{"formula": "pristine Cu(100)", "case": "ordered monolayer of the phosphonic acid C12H27O3P (R-PO(OH)2 → RPO3H* + ½ H2, R = dodecyl), areal density 4.51 nm⁻², 2-molecule supercell", "xc": "rev-vdW-DF2", "number of gauche torsions along the tails, Ng [per cell]": 0, "mean number of surface anchoring bonds [per molecule]": 2.5, "average adsorbate–substrate bond length d(O–Cu) [Å]": 2.05}
{"formula": "bare monoclinic HfO2(001)", "case": "ordered monolayer of the carboxylic acid C5H10O2 (R-COOH → RCOO* + H*, R = butyl, H* on a surface anion), 2.53 molecules per nm², 2 per cell", "xc": "rev-vdW-DF2", "remark": "includes a rearrangement of the surface", "number of gauche torsions along the tails, Ng [per cell]": 0, "mean number of surface anchoring bonds [per molecule]": 2, "average adsorbate–substrate bond length d(O–Hf) [Å]": 2.17}
{"formula": "pristine Ru(0001)", "case": "ordered monolayer of the sulfonic acid C12H26O3S (R-SO3H → RSO3* + ½ H2, R = dodecyl), areal density 3.17 nm⁻², 1-molecule supercell", "xc": "rev-vdW-DF2", "number of gauche torsions along the tails, Ng [per cell]": 0, "mean number of surface anchoring bonds [per molecule]": 3, "average adsorbate–substrate bond length d(O–Ru) [Å]": 2.21}
{"formula": "alpha-phase Al2O3 with a clean exposed (0001) plane", "case": "ordered monolayer of the amine C8H19N (R-NH2 → RNH2*, R = octyl), areal density 3.41 nm⁻², 2-molecule supercell", "xc": "rev-vdW-DF2", "number of gauche torsions along the tails, Ng [per cell]": 0, "mean number of surface anchoring bonds [per molecule]": 1, "average adsorbate–substrate bond length d(N–Al) [Å]": 2.00}